Simulation summary

r2SCAN+U gives BiMoO4 in Cmcm a sizes of spin moments (with spin-orbit coupling, Mo) of 0.64 μB and a net spin moment (with spin-orbit coupling) of 0.99 μB per formula unit.

r²SCAN gives a dilute Al impurity in η-AuSn4 in Ccce (remark: it replaces Sn; with a chemical potential of 0.0 eV for the replaced atom) a heat of solution from its element of -0.01 eV.